crystal  symmetry  case  functional  result
Ho2Te3  Fddd  -  r2SCAN+rVV10  mean Bader charge (Ho) 1.77 e; mean Bader charge (Te) -1.18 e
CeNi<sub>2</sub>Ge<sub>2</sub>  I4/mmm  -  r2SCAN  reflectance (450 nm) 37 %; reflectance (550 nm) 37 %; reflectance (633 nm) 51 %; reflectance (650 nm) 52 %
Zn<sub>2</sub>SnTe<sub>4</sub>  P-42m  119Sn Mössbauer effect  r2SCAN+rVV10  isomer shift against CaSnO3 or SnO2 (Sn) 1.89 mm/s; quadrupole splitting (Sn) 0.01 mm/s; field gradient Vzz (Sn) -0.152 ×10²¹ V/m²; field gradient's asymmetry (Sn) 0.00
ScZr<sub>2</sub>  Cmcm  -  r2SCAN  nearest neighbours (Zr–Zr) 3.17 Å; nearest neighbours (Sc–Zr) 3.19 Å
Cu<sub>3</sub>SbTe<sub>4</sub>  I-42m  -  r2SCAN+rVV10  permittivity at 633 nm (ε1) 10; permittivity at 633 nm (ε2) 12
Sc2Fe3Ge4  Fmmm  -  r2SCAN  site moments (Sc) -0.23 μB; site moments (Ge) -0.03 μB
D019 WIr<sub>3</sub>  -  -  r2SCAN  resistivity times mean free path along worst axis 11.8 ×10⁻¹⁶ Ω m²
Cu<sub>4</sub>(PO<sub>4</sub>)<sub>3</sub>  P-1  -  r2SCAN  hole mass (at 4° from b) 10 m_e; hole mass (at 5° from a) 28 m_e
EuRhAl<sub>4</sub>Si<sub>2</sub>  P4/mmm  151Eu Mössbauer effect  r2SCAN  isomer shift against EuF3 (Eu) -9.8 mm/s; quadrupole coupling (Eu) 6.76 mm/s; field gradient Vzz (Eu) 5.38 ×10²¹ V/m²; field gradient's asymmetry (Eu) 0.00
RbCrAs<sub>2</sub>O<sub>7</sub>  P-1  -  r2SCAN+U  mean Bader basin volume (Rb) 26.0 Å³; mean Bader basin volume (Cr) 7.7 Å³; mean Bader basin volume (As) 7.8 Å³; mean Bader basin volume (O) 15.6 Å³
tetragonal Bi2Hf4Ir  I4/mcm  -  r2SCAN  unscreened plasma energy of free electrons 2.12 eV; least unscreened plasma energy over polarisations 1.52 eV; lowest plasmon 15.81 eV; sunlight absorbed by an opaque piece 49 %; daylight through a 10 nm film 23 %; width of hyperbolic range 0.00 eV
BaLaCoO<sub>4</sub>  P2<sub>1</sub>2<sub>1</sub>2<sub>1</sub>  -  r2SCAN+U  hole mass (along c) 12 m_e; hole mass (along a) 12 m_e; hole mass (along b) 14 m_e
ordered Ba<sub>0.5</sub>Ca<sub>0.5</sub>SnO<sub>3</sub>  Pmc2<sub>1</sub>  -  r2SCAN with spin–orbit coupling  valence spin splitting 0.00 meV; conduction spin splitting 0.00 meV
Y<sub>3</sub>Mg<sub>2</sub>Zr<sub>2</sub>  Cmmm  -  r2SCAN  unscreened plasma energy of free electrons 2.42 eV; least unscreened plasma energy over polarisations 2.19 eV; lowest plasmon 10.48 eV; plasmonic quality −ε1/ε2 at 633 nm 0.21; sunlight absorbed by an opaque piece 41 %; daylight through a 10 nm film 26 %
Cs<sub>2</sub>Ni<sub>2</sub>PtSe<sub>4</sub>  Fmmm  -  r2SCAN+rVV10  electrons per atom (filled shells, Cs 5p) 6.0; band centre from the valence band top (filled shells, Cs 5p) -8.99 eV; electrons per atom (filled shells, Ni 3d) 8.8; band centre from the valence band top (filled shells, Ni 3d) -1.30 eV; electrons per atom (filled shells, Pt 5d) 8.8; band centre from the valence band top (filled shells, Pt 5d) -2.77 eV
ScMn<sub>6</sub>In<sub>6</sub>  Immm  -  r2SCAN  energy of formation -0.1 eV per atom
Y2ScAs3  P-3m1  -  HSE06  calculated band gap 0.0 eV
Sc<sub>3</sub>Fe<sub>2</sub>Zn  P4/mmm  -  r2SCAN  resistivity times mean free path along worst axis 22.3 ×10⁻¹⁶ Ω m²; spin polarisation of current 61 %
Ba<sub>4</sub>Pd<sub>4</sub>Si<sub>3</sub>  C2/c  -  r2SCAN  states at the Fermi level 0.38 per eV per atom
CaZn<sub>2</sub>Sn<sub>2</sub>  P4/nmm  -  r2SCAN  mean interband ε2 from 800 to 2500 nm 14
La<sub>4</sub>CuGa<sub>3</sub>  P4/mmm  -  r2SCAN  states at the Fermi level 0.68 per eV per atom
ScZr<sub>2</sub>Zn<sub>5</sub>  I4/mmm  -  r2SCAN  absorption of a small sphere in water (400 to 700 nm) 12 μm²/μm³; absorption of a small sphere in water (700 to 1350 nm) 5.6 μm²/μm³
MnInGaF6  P312  -  r2SCAN+U  elastic constant (C11) 75.8 GPa; elastic constant (C12) 50.2 GPa; elastic constant (C13) 25.2 GPa; elastic constant (C33) 34.8 GPa; elastic constant (C44) 9.9 GPa; elastic constant (C15) 3.8 GPa
Pd<sub>3</sub>PtB  Immm  -  r2SCAN  states at the Fermi level 0.31 per eV per atom